crystal & system & method & remark & E(+1/0) − EV in terms of the 4H-SiC valence band edge [eV] & +1/0 ionization level below the CBM of 4H-SiC [eV] & +1/0 CTL referenced to the VBM of amorphous SiO2 [eV] & (+1/0) charge transition level below the CBM of amorphous SiO2 [eV] \\
\hline
H_i near SiO2/4H-SiC on the polar (0001) and (0001̄) faces (model 3) & 2.4 Å into the amorphous SiO2 from interface 2, the C face, (000-1), of 4H-SiC against SiO2, bonded to 1 O at charge +1, bonded to 1 O at charge -1 & HSE & one site in one model; includes a wider rearrangement of the stack; its rebonding leaves an atom further out short of a bond; involves a charge that breaks a bond of the interface's own; the H stays a proton, with its electrons on the stack's own atoms; its depth differs with its charge; this method missed its lab check & 1.05 & 2.09 & 3.62 & 3.86 \\